First-principles data

* BaTa2O6 (Pbam): r²SCAN average on-site harmonic force constant for barium 92 N/m, average on-site harmonic force constant for tantalum 515 N/m, average on-site harmonic force constant for oxygen 223 N/m
* YNi₄In (No. 216): r²SCAN phonon energy at which the cumulative resistivity at 77 K reaches 50% of its total 16 meV